First-principles data

Al2GeMgN4 (I-42m, tetragonal) by hybrid DFT (HSE06) -> computed smallest direct gap 4.73 eV